Compound  Space group  System  Functional  Calculated band-gap energy [eV]
FeCo2AlC  P4/mmm  +2% biaxial (100) strain at constant perpendicular cell length  hybrid DFT (HSE06)  0.00
AuAgCl6  P312  under +3.38% shear between [0001] and [1-100]  hybrid DFT (HSE06)  0.81
VPt  P4/nmm  -  r2SCAN+SOC  0.00
Ga2Al3P2Sb3  R3m  at 6 GPa  r2SCAN+SOC  0.46
TaNbWSi6  Fmm2  -  PBEsol+DMFT  0.00
TaPtAl  F-43m  uniaxial [110] strain of -3.6%, laterally clamped  DFT (r2SCAN)  0.42
MgAl2Te4  I-4  -  DFT-LDA  1.95
TiZn3Ga3  R-3m  -  HSEsol  0.00